We ran PET-OMat-S (machine-learned potential) on Nb5Ta3P8 in P3m1 and found that its bulk modulus is 190 GPa.

Measurements on Fe (Im-3m) find a bulk modulus of 168.3 GPa (isothermal). We ran GGA-PBE on ferrite (iron) (remark: doubtful) and found that its bulk modulus is 193 GPa.

We ran PET-OMat-S (machine-learned potential) on W2CrCN2 in Amm2 and found that its bulk modulus is 360 GPa.

When Ti3SrBa2O9 in P3m1 is calculated with MACE-MPA-0+D3(BJ) (machine-learned potential), the bulk modulus is 127 GPa.

When PbIr in R-3m is calculated with PET-OMAD-S (machine-learned potential), the bulk modulus is 141 GPa.

When BaSrZr2O6 in Pmm2 is calculated with rigid-ion Morse (force field) (remark: doubtful), the bulk modulus is 181 GPa.

We ran GGA-PBE on VGaC2 in R3m and found that its bulk modulus is 162 GPa.

We ran PET-OMat-S (machine-learned potential) on ZnCd2MgS4 in Pm and found that its bulk modulus is 56 GPa.

We ran PET-MAD-S 1.6 (machine-learned potential) on Sc3GaN4 in I4/mmm and found that its bulk modulus is 200 GPa.

We ran PET-OMat-S (machine-learned potential) on AlSc2Y3N6 in P3m1 and found that its bulk modulus is 173 GPa.

When NiBe12 in I4/mmm is calculated with PET-OMat-S (machine-learned potential), the bulk modulus is 119 GPa.

We ran GGA-PBEsol on AlFe2Mo in Fm-3m (at the lattice parameters of CrFe2Al) and found that its bulk modulus is 366 GPa.